Computed values

Au$_2$Be$_2$Cu$_3$ in C2/m by DFT-r2SCAN → average QTAIM atomic volume of Cu 12.4 Å^3, average QTAIM atomic volume of Au 21.6 Å^3, average QTAIM atomic volume of Be 2.5 Å^3